Calculated properties

C13H13N4O7P (space group #2) | r2SCAN+rVV10 | nearest-neighbour P–O distance: 1.47 Å
TiYSi (space group #129) | DFT (r2SCAN) | nearest-neighbour Ti–Si distance: 2.70 Å | nearest-neighbour Y–Si distance: 2.97 Å
CsEuVS4 (space group P21/m) | r2SCAN+rVV10 | nearest-neighbour V–S distance: 2.14 Å | nearest-neighbour Eu–S distance: 2.89 Å | nearest-neighbour Cs–S distance: 3.47 Å
Cs3TiF8 (space group Cmcm) | DFT (r2SCAN) | nearest-neighbour Ti–F distance: 1.88 Å | minimum F–F interatomic distance: 1.93 Å | nearest-neighbour Cs–F distance: 2.81 Å
Ti3Mn2Cu (space group P4/mmm) | DFT (r2SCAN) | nearest-neighbour Ti–Mn distance: 2.65 Å | nearest-neighbour Ti–Cu distance: 2.67 Å
Na2CeSbTe4 (space group P2/m) | r2SCAN+rVV10 | nearest-neighbour Sb–Te distance: 3.09 Å | nearest-neighbour Ce–Te distance: 3.18 Å | nearest-neighbour Na–Te distance: 3.19 Å
LaIrPdSb2 (space group P4/nmm) | DFT (r2SCAN) | nearest-neighbour Ir–Sb distance: 2.60 Å | nearest-neighbour Pd–Sb distance: 2.71 Å | nearest-neighbour La–Pd distance: 3.47 Å
AgRuLa2 (space group #10) | DFT (r2SCAN) | nearest-neighbour La–Ru distance: 2.81 Å | nearest-neighbour La–Ag distance: 3.35 Å
Sn2Pt2Mg3 (space group #194) | DFT (r2SCAN) | nearest-neighbour Mg–Pt distance: 2.58 Å | nearest-neighbour Pt–Sn distance: 2.81 Å
MgRh6GeAs3 (space group P-6m2) | DFT (r2SCAN) | nearest-neighbour Rh–As distance: 2.40 Å | nearest-neighbour Rh–Ge distance: 2.53 Å | nearest-neighbour Mg–As distance: 2.97 Å
Cu3GeCl2F6 (space group C2/m) | r2SCAN+U | nearest-neighbour Ge–F distance: 1.80 Å | nearest-neighbour Cu–F distance: 2.23 Å | nearest-neighbour Cu–Cl distance: 2.24 Å
Ga2Co3Mo (space group #123) | DFT (r2SCAN) | nearest-neighbour Co–Ga distance: 2.47 Å | nearest-neighbour Mo–Co distance: 2.61 Å
strontium hafnium sulfide (space group #12) | r2SCAN+rVV10 | nearest-neighbour Hf–S distance: 2.44 Å | nearest-neighbour Sr–S distance: 2.96 Å
EuSeO3 (space group #62) | DFT (r2SCAN) | nearest-neighbour Se–O distance: 1.71 Å | nearest-neighbour Eu–O distance: 2.62 Å
CrMnGd2O6 (space group #14) | r2SCAN+U | nearest-neighbour Mn–O distance: 1.90 Å | nearest-neighbour Cr–O distance: 1.97 Å | nearest-neighbour Gd–O distance: 2.29 Å
LaSrKCl6 (space group #163) | r2SCAN+rVV10 | nearest-neighbour La–Cl distance: 2.80 Å | nearest-neighbour Sr–Cl distance: 2.89 Å | nearest-neighbour K–Cl distance: 3.12 Å